Calculated properties

compound  system  functional  remark  initial-state O 1s core-level binding energy shift relative to the O average in the defect-free film [eV]  initial-state O 1s core-level shift (CLS) from the same atom's binding energy in the pristine structure [eV]
amorphous In-Ga-Zn oxide (In:Ga:Zn = 3:2:1)  O atom (bonded to 2 In and 1 Ga; 2.65 Å from the defect) at interstitial H (charge -1; as H on metal; nearest metals Ga at 1.7 Å, In at 2.1 Å, In at 2.1 Å, In at 2.9 Å and Ga at 3.2 Å)  r2SCAN  not checked against measurements; a learned potential made the glass; usually not the lowest form at this charge; without the cell's charged background, about 0.2 eV higher per unit of positive charge; with the core hole its sign may differ  0.19  -0.08
indium zinc oxide (amorphous, 2 In per 1 Zn)  O atom (bonded to 4 In; 3.76 Å from the defect) at an O vacancy (charge +2; the missing O was bonded to 3 In and 1 Zn; nearest metals In at 2.0 Å, Zn at 2.4 Å, In at 2.5 Å, In at 2.6 Å and Zn at 3.2 Å)  r2SCAN  not checked against measurements; a learned potential made the glass; without the cell's charged background, about 0.2 eV higher per unit of positive charge; with the core hole its sign may differ  0.10  0.06